First-principles data

[rev-vdW-DF2] parallel bilayer of trigonal prismatic WS₂ with metal over metal and anion over anion, under a vertical pressure of 2 GPa, sites lettered from the bottom, anions in capitals (remark: not checked against measurements; sensitive to the choice of valence shells): energy (enthalpy) relative to AbA BcB stacking = 130.91 meV per unit cell, interlayer spacing between the facing atomic planes = 3.420 Å
[r2SCAN+rVV10] parallel bilayer of MoSe2 with its upper layer shifted 1/6 of the cell's long diagonal from AbA AbA stacking, under a vertical pressure of 0.5 GPa, sites lettered from the bottom, anions in capitals, AbA BcB is at 1/3 (remark: not checked against measurements): energy (enthalpy) relative to AbA BcB stacking = 55.37 meV per unit cell, interlayer spacing between the facing atomic planes = 3.534 Å, electrostatic potential step (vacuum above minus below) = -9.6 mV
[LDA] parallel bilayer of trigonal prismatic MoS₂ with metal over metal and anion over anion, under a vertical pressure of 0.5 GPa, sites lettered from the bottom, anions in capitals (remark: not checked against measurements): energy (enthalpy) relative to AbA BcB stacking = 89.24 meV per unit cell, interlayer spacing between the facing atomic planes = 3.559 Å
[rev-vdW-DF2] R-stacked bilayer WSe₂ halfway between the AbA BcB and AbA CaC stackings, under a vertical pressure of 8 GPa, sites lettered from the bottom, anions in capitals (remark: not checked against measurements; sensitive to the choice of valence shells): energy (enthalpy) relative to AbA BcB stacking = 65.62 meV per unit cell, interlayer spacing between the facing atomic planes = 2.771 Å
[LDA] parallel bilayer of H-MoTe2 in AbA AbA stacking, under a vertical pressure of 8 GPa, sites lettered from the bottom, anions in capitals (remark: not checked against measurements): energy (enthalpy) relative to AbA BcB stacking = 478.47 meV per unit cell, interlayer spacing between the facing atomic planes = 3.518 Å